Simulation summary

r2SCAN predicts that defect chalcopyrite Ga2CoS4 has a largest sphere-integrated spin magnetisation of 2.34 Bohr magnetons.
r²SCAN+rVV10 predicts that ordered SnI1.75Br0.25 [P3m1, No. 156] has an EFG V_zz (Br) of -4.25 ×10²¹ V/m², a Br quadrupolar asymmetry parameter η_Q of 0.00, a Br quadrupolar coupling magnitude of 31.7 MHz and a highest NQR transition frequency for Br of 15.9 MHz.
r²SCAN+rVV10 shifted to the HSE06 gap gives Nd3N2SeBr [Pnma, No. 62] (remark: 4f levels left out) a calculated optical absorption onset relative to E_g of 0.01 eV, an E_onset (direct absorption, α = 10/μm) of 3.17 eV, a direct optical absorption coefficient α at λ = 589 nm of 1.4 per μm and an ideal solar cell efficiency η (thickness L = 0.5 μm, direct absorption) of 23.4 %.
r2SCAN predicts that PtNiFeTa [Pmmm, No. 47] has a reflectivity at 450 nm of 58 %, a reflectivity at 550 nm of 56 %, a reflectivity at 633 nm of 60 % and a reflectivity at 650 nm of 60 %.